{"compound": "AlGaAuNb", "space_group": "Pmmm", "method": "DFT (r2SCAN)", "ε″ (interband, 3 eV)": 15, "ε″ (interband, 5 eV)": 16}
{"compound": "Ga12InMg3", "space_group": "P4/mmm", "method": "DFT (r2SCAN)", "ε″ (interband, 0.5 eV)": 208, "ε″ (interband, 0.75 eV)": 157, "ε″ (interband, 1 eV)": 121, "ε″ (interband, 1.25 eV)": 66, "ε″ (interband, 1.5 eV)": 40, "ε″ (interband, 2 eV)": 19}
{"compound": "In2ZnCa3", "space_group": "Cmmm", "method": "DFT (r2SCAN)", "ε″ (interband, 0.5 eV)": 21, "ε″ (interband, 0.75 eV)": 10, "ε″ (interband, 1 eV)": 8.4, "ε″ (interband, 1.25 eV)": 12, "ε″ (interband, 1.5 eV)": 14, "ε″ (interband, 2 eV)": 12}
{"compound": "GaMg2As", "space_group": "R-3m", "method": "DFT (r2SCAN)", "ε″ (interband, 0.5 eV)": 0.48, "ε″ (interband, 0.75 eV)": 0.69, "ε″ (interband, 1 eV)": 3.6, "ε″ (interband, 1.25 eV)": 6.9, "ε″ (interband, 1.5 eV)": 12, "ε″ (interband, 2 eV)": 7.4}
{"compound": "Ru2Sc3", "space_group": "I4/mmm", "method": "DFT (r2SCAN)", "ε″ (interband, 0.5 eV)": 33, "ε″ (interband, 0.75 eV)": 22, "ε″ (interband, 1 eV)": 26, "ε″ (interband, 1.25 eV)": 27, "ε″ (interband, 1.5 eV)": 22, "ε″ (interband, 2 eV)": 16}
{"compound": "WCo8", "space_group": "I4/mmm", "method": "DFT (r2SCAN)", "ε″ (interband, 3 eV)": 24, "ε″ (interband, 5 eV)": 6.4}
{"compound": "ScY4Se5", "space_group": "I4/mmm", "method": "DFT (r2SCAN)", "ε″ (interband, 3 eV)": 1.3, "ε″ (interband, 5 eV)": 6.2}
{"compound": "AlZnScGe2", "space_group": "P3m1", "method": "DFT (r2SCAN)", "ε″ (interband, 3 eV)": 22, "ε″ (interband, 5 eV)": 11}
{"compound": "NiFe", "space_group": "P6_3/mmc", "method": "DFT (r2SCAN)", "ε″ (interband, 0.5 eV)": 51, "ε″ (interband, 0.75 eV)": 45, "ε″ (interband, 1 eV)": 25, "ε″ (interband, 1.25 eV)": 19, "ε″ (interband, 1.5 eV)": 22, "ε″ (interband, 2 eV)": 18}
{"compound": "famatinite Cu3SbS4", "space_group": "I-42m", "method": "DFT (r2SCAN)", "ε″ (interband, 3 eV)": 8.8, "ε″ (interband, 5 eV)": 5.9}
{"compound": "Al2PtCo", "space_group": "P4/mmm", "method": "DFT (r2SCAN)", "ε″ (interband, 3 eV)": 12, "ε″ (interband, 5 eV)": 7.2}
{"compound": "Y6TeSe3S2", "space_group": "C2/m", "method": "DFT (r2SCAN)", "ε″ (interband, 3 eV)": 1.8, "ε″ (interband, 5 eV)": 6.2}
{"compound": "YFeRu", "space_group": "Imma", "method": "DFT (r2SCAN)", "ε″ (interband, 3 eV)": 13, "ε″ (interband, 5 eV)": 6.6}
{"compound": "Sn3Se4", "space_group": "R-3m", "method": "r2SCAN+rVV10", "ε″ (interband, 3 eV)": 21, "ε″ (interband, 5 eV)": 9.1}
{"compound": "Cu3PdCa2Sb4", "space_group": "P-4m2", "method": "DFT (r2SCAN)", "ε″ (interband, 3 eV)": 14, "ε″ (interband, 5 eV)": 6.6}
{"compound": "Al3PdY3Ge2", "space_group": "P-62m", "method": "DFT (r2SCAN)", "ε″ (interband, 3 eV)": 19, "ε″ (interband, 5 eV)": 8.3}
{"compound": "YAu6In2", "space_group": "C2/m", "method": "DFT (r2SCAN)", "ε″ (interband, 0.5 eV)": 95, "ε″ (interband, 0.75 eV)": 62, "ε″ (interband, 1 eV)": 48, "ε″ (interband, 1.25 eV)": 43, "ε″ (interband, 1.5 eV)": 36, "ε″ (interband, 2 eV)": 19}
{"compound": "ordered Hf0.5Zr0.5Ge", "space_group": "Pmc2_1", "method": "DFT (r2SCAN)", "ε″ (interband, 3 eV)": 14, "ε″ (interband, 5 eV)": 12}
{"compound": "AuAg5Te4", "space_group": "C2/m", "method": "r2SCAN+rVV10", "ε″ (interband, 0.5 eV)": 14, "ε″ (interband, 0.75 eV)": 18, "ε″ (interband, 1 eV)": 12, "ε″ (interband, 1.25 eV)": 9.0, "ε″ (interband, 1.5 eV)": 8.9, "ε″ (interband, 2 eV)": 13}
{"compound": "Cu6Mg6Ca", "space_group": "Immm", "method": "DFT (r2SCAN)", "ε″ (interband, 0.5 eV)": 121, "ε″ (interband, 0.75 eV)": 51, "ε″ (interband, 1 eV)": 38, "ε″ (interband, 1.25 eV)": 24, "ε″ (interband, 1.5 eV)": 13, "ε″ (interband, 2 eV)": 5.9}
{"compound": "AuRhTi", "space_group": "Cmcm", "method": "DFT (r2SCAN)", "ε″ (interband, 3 eV)": 20, "ε″ (interband, 5 eV)": 8.6}
{"compound": "Mn3Fe", "space_group": "P4/mmm", "method": "DFT (r2SCAN)", "ε″ (interband, 0.5 eV)": 28, "ε″ (interband, 0.75 eV)": 22, "ε″ (interband, 1 eV)": 26, "ε″ (interband, 1.25 eV)": 34, "ε″ (interband, 1.5 eV)": 43, "ε″ (interband, 2 eV)": 34}
{"compound": "Al5Cu2Hf", "space_group": "I4/mmm", "method": "DFT (r2SCAN)", "ε″ (interband, 0.5 eV)": 52, "ε″ (interband, 0.75 eV)": 25, "ε″ (interband, 1 eV)": 34, "ε″ (interband, 1.25 eV)": 33, "ε″ (interband, 1.5 eV)": 29, "ε″ (interband, 2 eV)": 28}
{"compound": "In5CuLa", "space_group": "P4/mmm", "method": "DFT (r2SCAN)", "ε″ (interband, 3 eV)": 10, "ε″ (interband, 5 eV)": 6.1}
{"compound": "Mo4Zr", "space_group": "I4/m", "method": "DFT (r2SCAN)", "ε″ (interband, 3 eV)": 24, "ε″ (interband, 5 eV)": 16}
{"compound": "La5SrP6", "space_group": "C2/m", "method": "r2SCAN+rVV10", "ε″ (interband, 0.5 eV)": 8.7, "ε″ (interband, 0.75 eV)": 5.6, "ε″ (interband, 1 eV)": 6.6, "ε″ (interband, 1.25 eV)": 7.2, "ε″ (interband, 1.5 eV)": 7.0, "ε″ (interband, 2 eV)": 6.2}
{"compound": "ordered YIn0.5Ga4.5", "space_group": "P4/mmm", "method": "DFT (r2SCAN)", "ε″ (interband, 3 eV)": 11, "ε″ (interband, 5 eV)": 4.2}
{"compound": "ZnHf4PN2", "space_group": "P-6m2", "method": "DFT (r2SCAN)", "ε″ (interband, 3 eV)": 12, "ε″ (interband, 5 eV)": 6.1}
{"compound": "Li3Sc2HfS6", "space_group": "C2/m", "method": "DFT (r2SCAN)", "ε″ (interband, 0.5 eV)": 0.57, "ε″ (interband, 0.75 eV)": 0.10, "ε″ (interband, 1 eV)": 0.03, "ε″ (interband, 1.25 eV)": 0.02, "ε″ (interband, 1.5 eV)": 0.04, "ε″ (interband, 2 eV)": 0.09}
{"compound": "SnSc6P2Se3", "space_group": "C2/m", "method": "DFT (r2SCAN)", "ε″ (interband, 3 eV)": 8.3, "ε″ (interband, 5 eV)": 9.0}
{"compound": "Pd9Mg2As", "space_group": "P4/mmm", "method": "DFT (r2SCAN)", "ε″ (interband, 0.5 eV)": 80, "ε″ (interband, 0.75 eV)": 54, "ε″ (interband, 1 eV)": 38, "ε″ (interband, 1.25 eV)": 34, "ε″ (interband, 1.5 eV)": 31, "ε″ (interband, 2 eV)": 25}
{"compound": "Ni4Sc3Ge4", "space_group": "Immm", "method": "DFT (r2SCAN)", "ε″ (interband, 0.5 eV)": 30, "ε″ (interband, 0.75 eV)": 20, "ε″ (interband, 1 eV)": 22, "ε″ (interband, 1.25 eV)": 25, "ε″ (interband, 1.5 eV)": 24, "ε″ (interband, 2 eV)": 20}